{"formula": "Ta in place of one Co atom 3.0 Å below the Co/Si-terminated CoSi(100) surface", "xc": "BEEF-vdW on rescaled rev-vdW-DF2 geometries", "remark": "the same calculation in rev-vdW-DF2 missed its lab check on pure metals; the clean slab may be magnetic", "formation energy of substitutional Ta on the Co site, referenced to solid Ta and ferromagnetic solid Co [eV]": 2.06}
{"formula": "amorphous InGaZnO4 of low density (5.24 g/cm³)", "case": "O atom (bonded to 3 In at 2.07 to 2.15 Å), defect-free, quenched sample 6", "xc": "LAK on r2SCAN geometries", "remark": "such values missed their lab check; a learned potential made the glass", "electric quadrupole coupling constant C_Q of the O-17 nucleus [MHz]": 4.31}
{"formula": "gas-phase reaction MoH2Cp2 + Si(OH)2(OSiH3)2 → MoH(OSi(OH)(OSiH3)2)Cp2 + H2", "case": "second reactant: a molecular model of a geminal silanol; surface modeled: silica", "xc": "transition-state theory with Eckart tunneling on PW6B95-D3(BJ)//ωB97X-D3(BJ)", "remark": "not checked against measurements", "common logarithm of the high-pressure limiting rate coefficient in cm³ molecule⁻¹ s⁻¹ at 100 °C": -36.5, "common logarithm of the high-pressure limiting rate coefficient in cm³ molecule⁻¹ s⁻¹ at 200 °C": -32.2, "common logarithm of the high-pressure limiting rate coefficient in cm³ molecule⁻¹ s⁻¹ at 300 °C": -29.4, "common logarithm of the high-pressure limiting rate coefficient in cm³ molecule⁻¹ s⁻¹ at 400 °C": -27.4}
{"formula": "free pair of neutral potassium and lanthanum atoms", "case": "state: lowest found, ratio: interaction energy / unscreened nuclear repulsion energy", "xc": "scalar-relativistic r2SCAN", "remark": "not checked against measurements; r2SCAN's free La atom has a configuration that isn't the lowest in CCSD(T)", "φ(r = 1 Å)": 0.0116, "φ(r = 1.1 Å)": 0.00867, "φ(r = 1.2 Å)": 0.00645, "φ(r = 1.3 Å)": 0.00493, "φ(r = 1.4 Å)": 0.00378, "φ(r = 1.5 Å)": 0.00291}